First-principles data

Sc5HfN4 (C2/m), (100) surface by r2SCAN meta-GGA → work function Φ 2.59 eV
(2 1 0)-oriented MnP-type PtGe surface by r2SCAN meta-GGA → work function Φ 5.01 eV
(1 1 0)-oriented PdPtIn2 surface (Fm-3m, cubic) by r2SCAN+rVV10 → work function Φ 4.67 eV
(3 1 1)-oriented PdSn2 surface (Cmce, orthorhombic) by r2SCAN meta-GGA → work function Φ 4.43 eV
ZrGa2Al (P4/mmm), (212) surface by r2SCAN meta-GGA → work function Φ 4.12 eV
HfWC2 (I41/amd), (001) surface by r2SCAN meta-GGA → work function Φ 3.56 eV
(20-21)-oriented NiAs-type PtBi surface by r2SCAN+rVV10 → work function Φ 4.49 eV
(0 1 1)-oriented Ba2Ga surface (Pnma, orthorhombic) by r2SCAN+rVV10 → work function Φ 2.21 eV
(1 0 0)-oriented Sr3NiCu3 surface (C2/m, monoclinic), no spin by r2SCAN meta-GGA → work function Φ 2.53 eV
(3 1 0)-oriented Fe3Pt surface (Pm-3n, cubic) by r2SCAN meta-GGA → work function Φ 4.29 eV
(10-12)-oriented NdThNi4 surface (P6/mmm, hexagonal), no spin by DFT (PBEsol) → work function Φ 3.47 eV
MgCoGa4 (Pmma), (012) surface, no spin by r2SCAN+rVV10 → work function Φ 4.36 eV
Ni2In2Ge (P-3m1), (11-21) surface, no spin by r2SCAN meta-GGA → work function Φ 4.39 eV
(3 3 2)-oriented CuAl2-type Mo2B surface by r2SCAN meta-GGA → work function Φ 4.50 eV
La3BC2O (Cmcm), (100) surface by r2SCAN meta-GGA → work function Φ 2.00 eV
(1 1 1)-oriented thiospinel CuIr2S4 surface by r2SCAN+rVV10 → work function Φ 4.95 eV